DFT results

Q: What does DFT-LDA give for a (101̄0) surface slab of YbAuSb (about 8 Å thick, with Ag for the outermost Au)?
A: The mean density of states in a window of roughly ±0.2 eV centred on EF is 0.202 states/eV per atom.

Task: estimate the r2SCAN meta-GGA result for a (100)-oriented Sc₂Zn surface (No. 62) (6.1 Å film).
Answer: mean density of states in a window of roughly ±0.2 eV centred on EF 1.125 states/eV per atom

Task: estimate the DFT-LDA result for a (101) surface slab of LaPd₄In₂ (about 9 Å thick (on the ordered crystal's own axes)).
Answer: mean density of states in a window of roughly ±0.2 eV centred on EF 0.494 states/eV per atom

Q: What does HSE06 hybrid DFT give for the (010) surface of SrY2Ni4Ga2 (C2/m) (4.1 Å film)?
A: The mean density of states in a window of roughly ±0.2 eV centred on EF is 0.383 states/eV per atom.